Calculated properties

crystal  symmetry  theory  shear modulus [GPa]  modulus of elasticity in tension [GPa]
Ca3O9Tl4  C2/m, #12  r2SCAN+rVV10  46  122